ordered Hg0.75Zn0.25S0.5Te0.5 (No. 25), +2.4% biaxial strain in the (001) plane
functional: Stillinger-Weber (force field)
remark: without LO-TO splitting
highest-frequency Γ mode without LO–TO splitting: 396 cm-1